DFT results

CoCu2Ag3In6 [P2/m, monoclinic] by DFT (PBE) → average distance from the Ag site to its 10 nearest neighbors 2.824 Å